DFT results

- Pb-substituted GaSb (F-43m, 3.12% Pb occupancy on the Ga site, 5.5×10²⁰ cm⁻³), neutral dopants in a periodic supercell, lattice constants fixed at the undoped r2SCAN+rVV10 values, without SOC: TASK on r2SCAN geometries (remark: not checked against measurements; its carriers are neither clearly free nor bound) projection of the CBM state onto Pb 2.8 %, exchange splitting of the conduction band minimum (minority minus majority spin) 0.011 eV